DFT results

crystal; symmetry; system; method; remark; result
4H-silicon carbide; -; Sc-vacancy pair (Sc(Si)–Vac(C)), 4H polytype, charge 0, spin 1/2, on the hexagonal site of C and the quasi-cubic site of Si, about Cs symmetry, nucleus: Si with 3 C at 1.86 to 1.88 Å, with the most spin; PBEsol on HSE06 geometries; -; spin density integrated over the atom's Voronoi cell 0.276 electrons
HfO2; Pca21; F on O's site next to Sc on Hf's site, charge -1, spin 1/2, on the O site with 3 Hf at a mean 2.10 Å, about C1 symmetry, nucleus: Hf with 7 O at 2.05 to 2.23 Å, 3.41 Å from the atom with the most spin; PBEsol on HSE06 geometries; "this charge is never the stable one; the electron may be partly the host's own"; spin density integrated over the atom's Voronoi cell 0.026 electrons
c-silicon; -; N-Se pair (N(Si)–Se(Si)), charge 0, spin 1/2, about C3v symmetry, nucleus: Si with 4 Si at 2.36 Å, 4.45 Å from the atom with the most spin, mean of 3 alike; PBEsol on HSE06 geometries; "the cell is far too small for this state; sensitive to the k-mesh"; spin density integrated over the atom's Voronoi cell 0.003 electrons
theta-Al2O3; C2/m; F on O's site next to F on O's site, charge -1, spin 1/2, on the O site with 3 Al at a mean 1.83 Å and the O site with 3 Al at a mean 1.79 Å, about C1 symmetry, nucleus: F with 2 Al at 1.81 to 1.82 Å, part of the defect, 3.0 Å from the atom with the most spin; HSE06; -; "spin density integrated over the atom's Voronoi cell 0.011 electrons; p-orbital spin population in the atom's PAW sphere 0.002 electrons"
zinc-blende gallium(III) phosphide; -; Sn substitutional on P (Sn(P)), charge 0, spin 1/2, about C1 symmetry, nucleus: Ga with 3 P at 2.33 to 2.34 Å and 1 Sn at 2.66 Å, 2.66 Å from the atom with the most spin; HSE06; -; "spin density integrated over the atom's Voronoi cell 0.197 electrons; s-projected spin magnetization within the atom's PAW sphere 0.010 electrons; p-orbital spin population in the atom's PAW sphere 0.144 electrons; N_d↑ − N_d↓ in the atom's PAW sphere 0.018 electrons"